DFT results

According to ωB97M-V/SMD//B3LYP-D4 with 12 explicit outer waters, the [Ce(O2)(H2O)7]2+ cation in aqueous media (tricapped trigonal prismatic, singlet, ligand bound by 2 O; ligand, in any protonation state: peroxide) has a total IAO charge on the outer water molecules of 0.62 e.
According to ωB97M-V/SMD//B3LYP-D4 with 12 explicit outer waters, the [V(C5H7O2)(H2O)4]2+ cation in aqueous media (octahedral, triplet, ligand bound by 2 carbonyl O; ligand, in any protonation state: acetylacetonate) has a total IAO charge on the outer water molecules of 0.60 e.
At the ωB97M-V/SMD//B3LYP-D4 with 12 explicit outer waters level, the aqueous species Cu(C2H8N2)(OH)(H2O)⁺ (square planar, doublet, ligand bound by 2 amine N; ligand, in any protonation state: ethylenediamine) shows a total IAO charge on the outer water molecules of -0.02 e.
According to ωB97M-V/SMD//B3LYP-D4 with 12 explicit outer waters, [VF5(H2O)]- in aqueous media (six-coordinate octahedral, total spin 1/2) has a total IAO charge on the outer water molecules of -0.02 e.
At the ωB97M-V/SMD//B3LYP-D4 with 12 explicit outer waters level, [MoO(C3H2O4)(H2O)3] in water (octahedral, singlet, ligand bound by 2 carboxyl O; ligand, in any protonation state: malonate) shows a total IAO charge on the outer water molecules of 0.21 e.
According to ωB97M-V/SMD//B3LYP-D4 with 12 explicit outer waters, the aqueous species La(C2H4NO2)(OH)(H2O)6⁺ (square antiprismatic, singlet, ligand bound by 1 carboxyl O; ligand, in any protonation state: glycinate) has a total IAO charge on the outer water molecules of 0.02 e.
According to ωB97M-V/SMD//B3LYP-D4 with 12 explicit outer waters, aqueous [Cr(C6H5O2)(H2O)4]²⁺ (octahedral, quartet, ligand bound by 1 phenolic O and 1 phenolic OH, protonated at coordinated phenolic O; ligand, in any protonation state: catecholate) has a total IAO charge on the outer water molecules of 0.73 e.
At the ωB97M-V/SMD//B3LYP-D4 with 12 explicit outer waters level, [MoO(C6H4O2)(OH)(H2O)2] in water (octahedral, doublet, ligand bound by 2 phenolic O; ligand, in any protonation state: catecholate) shows a total IAO charge on the outer water molecules of 0.10 e.